Task: estimate the SevenNet-l3i5 (machine-learned potential) result for neutral v_Nb in hafnium niobium chromium carbide Hf₂NbCr₂C₅ (space group R3m) (40-atom cell, from the pure elements).
Answer: defect formation enthalpy ΔHf 5.44 eV

Task: estimate the DFT-PBEsol result for a (001) film of Mo2Pd3 (about 10 Å thick ({100} on the underlying cubic axes), with Ni for the outermost Pd).
Answer: workfunction 4.40 eV

Q: What does DFT-PBEsol give for the barium aluminum bismuth oxide Ba₂AlBiO₆ (space group Fm-3m)?
A: The polycrystalline longitudinal sound velocity is 5.893 km s⁻¹, the isotropic aggregate VS is 3.475 km s⁻¹ and the elastic-constant Debye temperature TD is 483.6 K.

Task: estimate the PET-MAD-S 1.6 (machine-learned potential) result for HfRhAs (space group P-62m).
Answer: average volume per atom 16.2 Å³ per atom

Q: What does PET-OMAD-S (machine-learned potential) give for a neutral Se vacancy in Ge7S3SeTe3 (space group P1) (70-atom cell, from the pure elements) (remark: doubtful)?
A: The defect formation enthalpy ΔHf is 1.51 eV.

Task: estimate the DFT-r2SCAN result for Sr₂Bi₂NiTe₂O₁₂ (space group R-3).
Answer: E_form -1.76 eV per atom

Q: What does DFT-PBEsol give for CoNi5 (space group P-6m2)?
A: The E_form is 0.02 eV per atom.

Q: What does DFT-PBEsol give for the gallium aluminum phosphide Ga₄Al₃P₇ (space group I-4m2)?
A: The Voigt–Reuss–Hill shear modulus is 49.54 GPa, the aggregate Young's modulus Y (VRH) is 124.6 GPa, the single-crystal elastic constant C11 is 161.4 GPa and the single-crystal elastic constant C12 is 33.30 GPa.

Task: estimate the PET-OMAD-S (machine-learned potential) result for the (010) facet of Ba-Sr-Mg compound Ba₃Sr₃Mg₂ (space group Immm) (8.9 Å film).
Answer: surface energy per unit area 0.31 J/m2

Q: What does r2SCAN+rVV10 give for the (10-10) surface of Sc3FeGa3Sn2 (space group P-62m) (12.0 Å film)?
A: The workfunction is 3.76 eV.

Q: What does r2SCAN+D3(BJ) give for SiS₂ (space group P2₁/c)?
A: The average electron effective mass is 0.57 mₑ.

Task: estimate the r2SCAN+rVV10 result for Hf₂ZrNi₄Ge₂Si₂ (space group Imm2).
Answer: average volume per atom 14.2 Å³ per atom

Q: What does DFT-r2SCAN give for K4HClBr2 (space group P2/m) (remark: doubtful)?
A: The average electron effective mass is 0.82 mₑ.

Q: What does DFT-r2SCAN give for Ag_Cd (next to 3 S and 1 Te) in Cd₂Zn₄S₃Te₃ (space group P3m1) (1 in 8) (remark: doubtful)?
A: The total magnetic moment per cell is 0.468 μ_B and the maximum spin magnetic moment on a single atom is 0.072 μ_B.

Task: estimate the HSE03+SOC result for neutral Nᵢ in Sc-Zr compound Sc₃Zr (space group C2/m) (32-atom cell).
Answer: density of states N(E) averaged over approximately EF ± 0.4 eV 1.248 states/eV per atom

Q: What does PBEsol+DMFT give for T′-La2CuO4 (space group I4/mmm)?
A: The largest local d moment surviving at long times in the paramagnet is 0.151 μ_B and the maximum equal-time d-shell moment is 0.727 μ_B.